Simulation summary

| compound | system | method | remark | Φ_(surface+adsorbate) [eV] |
|---|---|---|---|---|
| Ru(0001)-p(2×2)-O (θ = 1/4, hcp sites) | intact adsorbed benzene, coverage 0.99 per nm² | r2SCAN on r2SCAN+rVV10 geometries | - | 4.22 |
| pristine iridium (111) substrate | reacted BCl3 (split into BCl2 (on Ir) and Cl (on Ir)), coverage 0.98 per nm² | r2SCAN on r2SCAN+rVV10 geometries | other products may be lower | 5.30 |
| bare Mo(110) | reacted PhSH (split into C6H5S (on Mo) and H (on Mo)), coverage 0.89 per nm² | r2SCAN on r2SCAN+rVV10 geometries | other products may be lower | 3.98 |